Simulation summary

formula & symmetry & system & method & remark & calculated band gap [eV] & experiment \\
\hline
Sr2HfBiO6 & P21/c & - & mBEEF & - & 0.00 & - \\
Ge4SeTe3 & Pmc21 & +3% biaxial strain in the (001) plane, other dimensions held & GW (G₀W₀@r²SCAN) & - & 0.75 & - \\
C10H5ClSe3 & P-1, #2 & - & RS-DDH & - & 1.73 & - \\
Pb5GeSe3S3 & P4/mmm, #123 & on the lattice of Pb5SnSe3S3 & PBEsol & doubtful: the gap is so narrow that the bands may be crossed or inverted & 0.14 & - \\
Ag2Cs3I & P4/mmm, #123 & - & r2SCAN & - & 0.50 & - \\
CaLaZn & I4mm & +1.6% uniaxial strain along [100] & TM & - & 0.00 & - \\
YPt2B2C & I4/mmm & - & HISS+SOC & - & 0.00 & band gap = 0 eV (LuNi2B2C type, a metal, no gap) \\
HBr & I4mm, #107 & - & LDA & - & 3.34 & - \\
Cd2Ag2ScLaP4 & P3m1, #156 & - & PBE0 & - & 1.73 & - \\
RhSrO6I & P312, #149 & - & optB86b-vdW & - & 1.84 & - \\
Pb5Mg2S5Se2 & Cm, #8 & - & r2SCAN & - & 0.90 & - \\
Ga2AlIn5PAs7 & Pm, #6 & -3% biaxial strain in the (100) plane & HSE06 & - & 0.87 & - \\